Simulation summary

When Ga replacing Hg (GaHg) in HgZn₂Te₃ [C2] (site fraction 1/4) is calculated with DFT-PBEsol, the energy of substitution is 0.39 eV.

We ran DFT-PBEsol on a (101̄0) thin film of WRu₅ (thickness ≈ 8 Å, indexed as {11-20} in the underlying hexagonal cell, Ir substituted for the outermost Ru) and found that its work function is 4.98 eV.

When CaMgAg2Au3 [C2] is calculated with DFT (LDA), the electronic density of states near the Fermi level (within about 0.4 eV) is 0.321 states/eV per atom.

We ran DFT (r2SCAN) on Y7Rh3 [P63mc] and found that its electronic density of states near the Fermi level (within about 0.4 eV) is 1.020 states/eV per atom.